(100) SrAu₄ZnIn surface (space group I-4m2, tetragonal), 10.6 Å film; HSE (remark: doubtful); density of states within about 0.2 eV of the Fermi level 0.257 states/eV per atom
(11-20) CaIr₂O₆ surface (space group P-31m, trigonal), 10.5 Å film; GGA-PBEsol; density of states within about 0.2 eV of the Fermi level 0.547 states/eV per atom; spin polarisation near the Fermi level 27.51 %; largest spin moment on one atom 0.590 μB
NbVMo2 (space group Fm-3m); r²SCAN; density of states within about 0.2 eV of the Fermi level 0.651 states/eV per atom; mean Fermi velocity 6.839 10⁵ m/s
In2GaP2As (space group P-3m1), (11-20) surface, 9.5 Å film; GGA-PBEsol; density of states within about 0.2 eV of the Fermi level 0.346 states/eV per atom
(001) MnFeGe surface (space group Pnma, orthorhombic), 11.2 Å film; HSE; density of states within about 0.2 eV of the Fermi level 0.320 states/eV per atom; spin polarisation near the Fermi level -25.39 %; largest spin moment on one atom 3.945 μB
(11-20) Ca₂LaZn₂Ga₂ surface (space group R-3m, rhombohedral), 11.1 Å film; SG4 (remark: doubtful: the cells may differ in a second way, such as a distortion that only some of them made, so their differences needn't come from the stated change); density of states within about 0.2 eV of the Fermi level 0.711 states/eV per atom
(10-10) MgSc₂N surface (space group P6₃/mmc, hexagonal), 13.9 Å film; HSE; density of states within about 0.2 eV of the Fermi level 0.623 states/eV per atom
(100) AuAsTe surface (space group P-1, triclinic), 11.8 Å film; rev-vdW-DF2; density of states within about 0.2 eV of the Fermi level 0.380 states/eV per atom
AuSnAs (space group P3m1, trigonal); r²SCAN; density of states within about 0.2 eV of the Fermi level 0.461 states/eV per atom; mean Fermi velocity 9.372 10⁵ m/s
(100) LiFeO₃ surface (space group Pnna, orthorhombic), 7.1 Å film; GGA-PBEsol (remark: not the ground state); density of states within about 0.2 eV of the Fermi level 0.348 states/eV per atom; spin polarisation near the Fermi level -76.99 %; largest spin moment on one atom 1.870 μB
(10-11) Co₂CuSn₄ surface (space group R-3m, rhombohedral), 7.0 Å film; HSE; density of states within about 0.2 eV of the Fermi level 0.496 states/eV per atom
TaNb2Al9 (space group C2/m), (100) surface, 8.6 Å film; DFT-LDA; density of states within about 0.2 eV of the Fermi level 0.809 states/eV per atom
(110) RhCo₂Al₃ surface (space group P4/mmm, tetragonal), 4.1 Å film; r²SCAN; density of states within about 0.2 eV of the Fermi level 0.603 states/eV per atom; spin polarisation near the Fermi level -39.91 %; largest spin moment on one atom 1.447 μB
Fe₂Pd₃Ni (space group C2/m, monoclinic); GGA-PBEsol; density of states within about 0.2 eV of the Fermi level 0.918 states/eV per atom; spin polarisation near the Fermi level -67.96 %; shear modulus (Hill average) 84.08 GPa; Young's modulus (Hill average) 220.9 GPa; largest spin moment on one atom 3.067 μB; Poisson's ratio (Hill average) 0.313
Y₂NiZn (space group P4/mmm, tetragonal); DFT-LDA; density of states within about 0.2 eV of the Fermi level 0.618 states/eV per atom; mean Fermi velocity 4.576 10⁵ m/s
Ta₄Pd (space group Fmmm, orthorhombic); GGA-PBEsol; density of states within about 0.2 eV of the Fermi level 1.033 states/eV per atom
(100) SrPd₂Sb surface (space group Pnma, orthorhombic), 11.6 Å film; GGA-PBEsol; density of states within about 0.2 eV of the Fermi level 0.564 states/eV per atom
(001) NiCuAl surface (space group Cmcm, orthorhombic), 9.5 Å film; WC; density of states within about 0.2 eV of the Fermi level 0.434 states/eV per atom
Ir₄Co₅, (110) thin film, about 11 Å thick ({100} on the underlying cubic axes), with Ru for the outermost Co; GGA-PBEsol; density of states within about 0.2 eV of the Fermi level 1.419 states/eV per atom; spin polarisation near the Fermi level -11.09 %; largest spin moment on one atom 1.393 μB
(100) BaPdCuSb₂ surface (space group P4/nmm, tetragonal), 9.3 Å film; r²SCAN; density of states within about 0.2 eV of the Fermi level 0.403 states/eV per atom
(11-20) AgZn₂Ga surface (space group R3m, rhombohedral), 7.3 Å film; GGA-PBEsol; density of states within about 0.2 eV of the Fermi level 0.321 states/eV per atom
(100) B19 TiPd surface, 11.3 Å film; HSE12s; density of states within about 0.2 eV of the Fermi level 0.805 states/eV per atom
(11-20) AuAg₃In surface (space group R3m, rhombohedral), 5.9 Å film; GGA-PBEsol; density of states within about 0.2 eV of the Fermi level 0.421 states/eV per atom
(11-20) Co₂AgCu surface (space group R-3m, rhombohedral), 7.7 Å film; HSE; density of states within about 0.2 eV of the Fermi level 0.323 states/eV per atom; spin polarisation near the Fermi level -13.72 %; largest spin moment on one atom 2.080 μB